Calculated properties

cubic MoMnFeAl(110) surface (F-43m) (film 6.1 angstroms in thickness) was studied in DFT (PBEsol), where its theoretical electronic band gap equals 0.00 eV.
Neutral Pd on the Pt site (next to 4 Pd and 8 Pt) in tetragonal Pt₆PdNi (P4/mmm) (simulation box of 32 atoms) was studied in DFT (r2SCAN) (remark: doubtful: the cells may be in different spin or electronic states, so their differences needn't come from the stated change), where its DOS near E_F (about ±0.4 eV) equals 1.117 states/eV per atom, its spin polarization near the Fermi level equals -15.40 %, its net spin magnetisation per cell equals 8.829 μ_B and its maximum local spin moment equals 1.161 μ_B.
Within rev-vdW-DF2, substitutional Te on the Sb site (site 2 of 2) in orthorhombic ordered In₀.₅Ga₀.₅As₀.₆₂₅Sb₀.₃₇₅ (Amm2) (on 1 of 6 sublattice sites) is found to have a theoretical highest occupied to lowest unoccupied eigenvalue gap of 0.000 eV.
Neutral Ta on the Hf site (next to 2 Se and 4 Te) in monoclinic Hf₂TaSe₃Te₃ (Cm) (simulation box of 27 atoms) was studied in HSE06+D3(BJ), where its DOS near E_F (about ±0.4 eV) equals 0.283 states/eV per atom.
Within DFT (r2SCAN), trigonal KCrS₂ (P-3m1) is found to have a theoretical electronic band gap of 1.74 eV.
Ag substituting for Cu in CuSiO3 (Pmma) (1 in 8) was studied in TASK (remark: not the ground state; doubtful: the moment doesn't fit the electron count, so bands are partly filled on this k-mesh), where its net spin magnetisation per cell equals 6.905 μ_B and its maximum local spin moment equals 0.694 μ_B.
tetragonal SrIn₈(100) surface (I4/mmm) (film 9.8 angstroms in thickness) was studied in BEEF-vdW (remark: doubtful: the cells may differ in a second way, such as a distortion that only some of them made, so their differences needn't come from the stated change), where its DOS near E_F (about ±0.2 eV) equals 0.473 states/eV per atom.
Within DFT (r2SCAN), substitutional Sn on the In site (12-fold site) in tetragonal CeIrIn₅ (P4/mmm) (on 1 of 20 sublattice sites) is found to have a DOS near E_F (about ±0.4 eV) of 0.558 states/eV per atom, a spin polarization near the Fermi level of 29.45 %, a net spin magnetisation per cell of 4.004 μ_B and a maximum local spin moment of 0.885 μ_B.